- Sr2CuNiO4 in P4/mmm: DFT-r2SCAN theoretical density 5.80 g/cc, ΔE vs. competing phases 76 meV per atom, atomisation energy per atom 4.89 eV/atom